First-principles data

Within PET-OMat-S (machine-learned potential), Si2GeC in I212121 is found to have a Voigt–Reuss–Hill shear modulus of 91.66 GPa, a polycrystalline Young's modulus (Hill) of 219.8 GPa and a mixing enthalpy with respect to P-4m2 Si3Ge and P-4m2 GeC3 of -58.53 meV per atom.

Within r2SCAN, ZrSnGe2O8 in P-1 is found to have a Voigt–Reuss–Hill shear modulus of 131.4 GPa, a polycrystalline Young's modulus (Hill) of 335.2 GPa, an isotropic Poisson ratio (VRH) of 0.276, a v_L (polycrystal) of 7.963 km s⁻¹, a polycrystalline shear wave velocity of 4.432 km s⁻¹ and a Θ_D (elastic) of 682.1 K.

AlPb3 in Pm-3m was studied in PBEsol, where its Voigt–Reuss–Hill shear modulus equals 9.05 GPa, its polycrystalline Young's modulus (Hill) equals 25.53 GPa, its ω_max(Γ) of the simulation cell equals 102.6 cm^-1, its intraband plasma frequency ω_p (isotropic average) equals 8.598 eV, its product of resistivity and electron mean free path, averaged over directions equals 8.407 10⁻¹⁶ Ω m² and its isotropic Poisson ratio (VRH) equals 0.411.

Within PET-OMat-S (machine-learned potential), TiNbSiGe in Pmmn is found to have a Voigt–Reuss–Hill shear modulus of 55.74 GPa and a polycrystalline Young's modulus (Hill) of 147.6 GPa.

Within PBE, In4P2AsSb in R3m is found to have a Voigt–Reuss–Hill shear modulus of 24.22 GPa, a polycrystalline Young's modulus (Hill) of 62.34 GPa, an elastic stiffness c11 of 84.45 GPa, an elastic stiffness c12 of 33.35 GPa and an elastic stiffness c13 of 26.95 GPa.

Within PET-OMat-S (machine-learned potential), Nb2W2Mo in Cm is found to have a Voigt–Reuss–Hill shear modulus of 78.38 GPa, a polycrystalline Young's modulus (Hill) of 211.4 GPa and an isotropic Poisson ratio (VRH) of 0.349.

Ni2AuAg in C2/m was studied in EAM (force field), where its Voigt–Reuss–Hill shear modulus equals 36.64 GPa, its polycrystalline Young's modulus (Hill) equals 100.9 GPa, its isotropic Poisson ratio (VRH) equals 0.377, its v_L (polycrystal) equals 3.904 km s⁻¹, its polycrystalline shear wave velocity equals 1.736 km s⁻¹ and its Θ_D (elastic) equals 239.6 K.

Al4PN3 in P-43m was studied in PBEsol, where its Voigt–Reuss–Hill shear modulus equals 82.90 GPa, its polycrystalline Young's modulus (Hill) equals 211.1 GPa, its ω_max(Γ) of the simulation cell equals 565.6 cm^-1, its mixing enthalpy with respect to F-43m AlN and F-43m AlP equals 267.8 meV per atom, its isotropic Poisson ratio (VRH) equals 0.273 and its Vickers hardness predicted by an empirical model equals 12.52 GPa.